Task: estimate the LAK result for trigonal Ge2SiSn3 (P3m1).
Answer: mean density of states in a window of roughly ±0.4 eV centred on EF 0.096 states/eV per atom

Task: estimate the GGA-PBEsol result for the (11-20) rhombohedral Al2NP surface (R3m) (thickness t = 6.9 Å).
Answer: nearest-neighbor distance averaged over all atoms 1.971 Å, slab thickness between the outermost nuclei 6.326 Å and shortest interatomic distance d_min 1.821 Å

Q: What does RPBE give for the (111) L12 AgPt3 surface (Pm-3m) (thickness t = 4.5 Å) (remark: doubtful: it includes the strain energy of another functional's geometry)?
A: The surface energy per unit area is 0.92 J/m^2.

Task: estimate the HSE result for the (010) face of orthorhombic ScAlN2 (scandium aluminum nitride) (Pna21) (thickness t = 10.3 Å).
Answer: conduction band minimum below the vacuum level 1.67 eV

Q: What does GGA-PBEsol give for the point defect As_{Ge} (next to 1 Si and 3 Sn) in trigonal Ge3SiSn2 (P3m1) (site fraction 1/12)?
A: The mean density of states in a window of roughly ±0.4 eV centred on EF is 0.157 states/eV per atom.

Task: estimate the GGA-PBEsol result for rhombohedral Au-Cd compound AuCd (R-3m).
Answer: mean density of states in a window of roughly ±0.2 eV centred on EF 0.304 states/eV per atom and ⟨vF⟩ 12.01 10⁵ m/s

Task: estimate the r²SCAN result for the (0001) 4H-C surface (8.3 Å thick hydrogen-passivated film).
Answer: ionization potential (IP) 3.57 eV

Q: What does HSE06@PBE give for a 2D form of Mo3Se5Te (remark: doubtful)?
A: The conduction band minimum below the vacuum level is 3.59 eV.

Q: What does PET-MAD-S 1.6 (machine-learned potential) give for the neutral point defect V_{Hf} in monoclinic HfZr3N4 (hafnium zirconium nitride) (C2/m) (32-atom supercell, referenced to the pure elements)?
A: The formation energy E_f is 2.36 eV.

Q: What does GGA-PBEsol give for the neutral point defect V_{Hg} in trigonal CdHgZn2S4 (cadmium mercury zinc sulfide) (P3m1) (32-atom supercell, referenced to the pure elements)?
A: The formation energy E_f is 2.35 eV.

Q: What does GGA-PBEsol give for the (10-10) NiAs-type NiTe surface (P63/mmc) (thickness t = 3.4 Å)?
A: The surface energy per unit area is 0.63 J/m^2.

Q: What does MACE-MPA-0 (machine-learned potential) give for N substituting for O (site 4 of 4) in Ba2LaCu3O7 (Pmmm) (1 in 14)?
A: The ΔE_sub is 4.15 eV.

Q: What does vdW-DF-C09 give for the (100) monoclinic Co-Ag-Cu compound Co2AgCu4 surface (C2/m) (thickness t = 5.3 Å)?
A: The mean density of states in a window of roughly ±0.2 eV centred on EF is 0.752 states/eV per atom, the electron spin polarization in an energy window around EF is -53.54 % and the largest on-site spin moment is 1.758 Bohr magnetons.

Q: What does GGA-PBEsol give for cubic C3GeTa4 (P-43m)?
A: The mean density of states in a window of roughly ±0.4 eV centred on EF is 0.427 states/eV per atom.

Task: estimate the GGA-PBE result for monoclinic Cd4Se3Te3Zn2 (Cm).
Answer: a 16.39 Å, cell length b 4.413 Å, c lattice constant 10.59 Å and lattice angle β of the conventional cell 105.8 °

Q: What does PBE+D3(BJ) give for the neutral point defect Se_{W} (site 1 of 2) in orthorhombic NbW2MoSe8 (niobium tungsten molybdenum selenide) (Pmm2) (24-atom supercell, referenced to the pure elements)?
A: The formation energy E_f is 3.58 eV.

Q: What does SevenNet-0 (machine-learned potential) give for the (11-20) face of rhombohedral LiAlS2 (lithium aluminum sulfide) (R3m) (thickness t = 9.4 Å)?
A: The surface energy per unit area is 0.33 J/m^2.

Q: What does PET-OMat-S+D3(BJ) (machine-learned potential) give for trigonal SSe5Sn3 (P31m)?
A: The average volume per atom is 25.3 Å3/atom.

Q: What does HSE give for the (010) face of orthorhombic TiO2 (titanium oxide) (Pnma) (thickness t = 5.7 Å)?
A: The conduction band minimum below the vacuum level is 3.93 eV.
As measured, TiO2 (phase not stated) has an electron affinity of 4.1 eV.

Q: What does GGA-PBE give for a neutral O vacancy (next to 1 Nb and 1 Ta) in TaNbO5 (Pmc21) (28-atom cell) (remark: doubtful: the moment doesn't fit the electron count, so bands are partly filled on this k-mesh)?
A: The cell spin magnetic moment is 0.648 Bohr magnetons and the largest on-site spin moment is 0.271 Bohr magnetons.

Task: estimate the PET-OMat-S (machine-learned potential) result for monoclinic Fe5NiC2 (iron nickel carbide) (C2).
Answer: average volume per atom 10.0 Å3/atom

Q: What does MS2 give for the neutral point defect As_{Ge} (site 2 of 2) in trigonal As4Ge3 (P31c) (Ge-rich environment, 28 atoms per supercell) (remark: doubtful: it includes the strain energy of another functional's geometry)?
A: The formation energy E_f is 0.31 eV.

Q: What does r2SCAN+D4 give for tetragonal ZnCdSe2 (zinc cadmium selenide) (P-4m2) (remark: doubtful: the cell and its end members may not have kept one structure)?
A: The ZnSe–CdSe mixing energy (P4/nmm endmembers as reference) is 67.15 meV atom⁻¹.

Q: What does GGA-PBEsol give for the (11-20) surface of SnCd2Se2Te (P3m1) (6.3 Å film)?
A: The nearest-neighbor distance averaged over all atoms is 2.728 Å, the slab thickness between the outermost nuclei is 4.550 Å and the shortest interatomic distance d_min is 2.656 Å.